Simulation summary

Al2CTe in I-42d by r²SCAN -> conduction-band effective mass 0.29 m₀
BaHBr2 in P2/m by GGA-PBEsol (remark: doubtful) -> conduction-band effective mass 0.52 m₀
Sn2Pb2S2TeSe in Pm by rVV10 -> conduction-band effective mass 0.23 m₀
Pb5CdSe3Te3 in P3m1 by GGA-PBEsol -> conduction-band effective mass 0.17 m₀
MgPbTi2O6 in Pmm2 by r²SCAN (remark: doubtful) -> conduction-band effective mass 1.03 m₀
Ga3AlSbAs3 in Pmm2 by HSE -> conduction-band effective mass 0.08 m₀
Be2AsN3 in Cmc21 by r²SCAN -> conduction-band effective mass 0.55 m₀
Pb3SnTe4 in C2/m by LDA (remark: doubtful) -> conduction-band effective mass 0.11 m₀
CaBeSbH in P3m1 by GGA-PBEsol -> conduction-band effective mass 0.52 m₀
SnPb3Se3Te in R3m by GGA-PBEsol -> conduction-band effective mass 0.45 m₀
LaRuBiO6 in P312 by r²SCAN (remark: doubtful: two programs disagree under PBEsol) -> conduction-band effective mass 3.79 m₀
CdZn4S4Te in R3m by HSE -> conduction-band effective mass 0.18 m₀